When orthorhombic CoIr (No. 51) is calculated with r²SCAN, the fractional change in magnetic moment per fractional change in volume is 1.36 and the bulk modulus of elasticity is 272 GPa.
We ran r2SCAN+U on Pu2(SO4)3 (C2/c) and found that its total magnetic moment per atom is 0.59 μB/atom.
We ran r2SCAN+rVV10 shifted to the HSE06 gap on trigonal As6BiK3Se12 (No. 147) and found that its ordinary index no at 589 nm (E ⊥ c) is 3.49 and its real part of the refractive index for E ∥ c at 589 nm is 3.01.
When orthorhombic Mg3Rh3Sc (No. 65) is calculated with r²SCAN, the interband contribution to ε2 at 0.5 eV is 40, the interband contribution to ε2 at 0.75 eV is 29, the interband contribution to ε2 at 1 eV is 16, the interband contribution to ε2 at 1.25 eV is 14, the interband contribution to ε2 at 1.5 eV is 20 and the interband contribution to ε2 at 2 eV is 16.
When monoclinic Ge2La6STe3 (No. 12) is calculated with r2SCAN+rVV10, the product of resistivity and electron mean free path along the least favourable axis is 37.0 ×10⁻¹⁶ Ω m².
We ran r²SCAN on YNiGa2 (Cmcm) and found that its electric field gradient (EFG) Vzz at gallium nuclei is 6.66 ×10²¹ V/m², its asymmetry parameter of the electric field gradient at Ga is 0.07, its magnitude of the Ga quadrupole coupling constant is 27.5 MHz and its highest nuclear quadrupole resonance frequency of gallium is 13.8 MHz.
When monoclinic Fr2H5K3 (No. 12) is calculated with r2SCAN+rVV10 shifted to the HSE06 gap, the photon energy at which the direct absorption coefficient reaches 1 μm⁻¹ is 3.69 eV, the calculated energy difference ΔE (absorption onset minus band gap) is 0.07 eV, the photon energy at which the direct absorption coefficient reaches 10 μm⁻¹ is 4.23 eV, the coefficient of direct absorption for 589 nm light is 0.00 per μm and the η_max of an ideal 0.5 μm thick solar cell (direct transitions only) is 0.6 %.
When monoclinic CrK3Sc2Se6 (No. 12) is calculated with r2SCAN+rVV10, the 3p orbital population per K atom (occupied states) is 6.0, the VBM-referenced center of mass of the occupied K 3p partial DOS is -13.79 eV, the 3d orbital population per Sc atom (occupied states) is 1.6, the 3d orbital population per Cr atom (occupied states) is 4.7, the VBM-referenced center of mass of the occupied Cr 3d partial DOS is -1.95 eV and the 4p orbital population per Se atom (occupied states) is 4.9.
We ran r²SCAN on La2Pd3Zn2 (C2/m) and found that its magnitude of the Zn quadrupole coupling constant is 18.1 MHz and its highest nuclear quadrupole resonance frequency of zinc is 5.39 MHz.
When tetragonal Cr4Ir5V (No. 123) is calculated with r²SCAN, the bulk modulus K is 231 GPa.
When tetragonal GaIrSr (No. 129) is calculated with r²SCAN, the 4d-projected local density of states at the Fermi level per eV per strontium atom is 0.12, the 5d-projected local density of states at the Fermi level per eV per iridium atom is 0.081, the 4s-projected local density of states at the Fermi level per eV per gallium atom is 0.008 and the 4p-projected local density of states at the Fermi level per eV per gallium atom is 0.12.
When monoclinic AsSe5Y5 (No. 12) is calculated with r2SCAN+rVV10, the Re εr at 633 nm wavelength is 2.9 and the ε2 at 633 nm is 0.89.